Calculated properties

Task: estimate the DFT (r2SCAN) result for the Si-doped Σ3 (111)[1-10] coherent twin grain boundary of fcc Rh (GB solute coverage = 1.33 atoms nm⁻²) (remark: this method missed its lab check).
Answer: segregation energy at the most stable site, relative to the most stable site in bulk Rh (negative = bound) -0.07 eV